optB88-vdW run on KScHg2F8 [Cm, no. 8] finished: theoretical band gap E_g = 1.94 eV
PBE0@PBE run on InGaAl2N4 [I-4, no. 82], +1.2% [100] uniaxial strain finished: theoretical band gap E_g = 4.07 eV
HSE06@PBE run on Zn2SeTe [Pm, no. 6], Pm ordered phase, 56% dissimilar pairs finished: theoretical band gap E_g = 1.99 eV [experimental value: ZnSe0.5Te0.5 (alloy, F-43m): band gap 2.3 eV]
PBEsol run on tetranickel nitride [Pm-3m, no. 221], +0.5% (110) biaxial strain finished: theoretical band gap E_g = 0.00 eV